Simulation summary

[rev-vdW-DF2] SnP in P-3m1, Bi substituting for Sn, 1 in 18: DOS near EF (about ±0.4 eV) = 0.246 states/eV per atom
[GGA-PBEsol] Au5Sn in R32 (remark: doubtful): DOS near EF (about ±0.4 eV) = 0.257 states/eV per atom
[r²SCAN] Si6GeCSn4 in C2: DOS near EF (about ±0.4 eV) = 0.069 states/eV per atom
[LDA] ReFe3 in P63/mmc: DOS near EF (about ±0.4 eV) = 1.001 states/eV per atom